{"compound": "phosphorus(III) iodide", "space_group": "R-3", "method": "LDA", "remark": "doubtful", "mean electron effective mass [electron masses]": 1.35}
{"compound": "YSc₂In₂N₅ (yttrium scandium indium nitride)", "space_group": "R3m", "system": "(0001) in-plane biaxial strain of +1.5%", "method": "WC", "mean electron effective mass [electron masses]": 0.56}